compound	space group	functional	width of hyperbolic range [eV]	mean interband ε2 from 800 to 2500 nm
SrPd4CuIn2	R-3m	DFT-r2SCAN	0.00	20